According to PBEsol, AgSnSr2N [No. 123] has a volume of 24 Å³/atom.
According to r2SCAN, Ti5Ag3 [P-4m2] has a volume of 17 Å³/atom.
At the PET-OMat-S+D3(BJ) (machine-learned potential) level, bulk Janus 3R-MoSSe (under biaxial strain of +0.75% in the (0001) plane) shows a volume of 19 Å³/atom.
At the PET-MAD-S 1.6 (machine-learned potential) level, ZnMgO2 [No. 59] shows a volume of 10 Å³/atom.
At the r²SCAN+SOC level, W3VCN3 [No. 25] shows a volume of 10 Å³/atom.
According to HSE06, AlV3Nb2 [No. 166] (under biaxial strain of +2.4% in the (11-20) plane) has a volume of 15 Å³/atom.
At the PBEsol level, MoNbTa2P4 [No. 25] shows a volume of 15 Å³/atom.
At the HSE06 level, BiInMg [No. 216] shows a volume of 29 Å³/atom.
According to r²SCAN+D4, InGaCdO4 [Imma] has a volume of 13 Å³/atom.
According to WC, Sr4O2IBr3 [No. 8] has a volume of 28 Å³/atom.
According to PET-OMat-S (machine-learned potential), Bi2ZrCa [No. 166] (ε_[1-100] = -1.2%, uniaxial) has a volume of 30 Å³/atom.
According to PET-OMAD-S (machine-learned potential), Ga5As4Sb [Imm2] has a volume of 24 Å³/atom.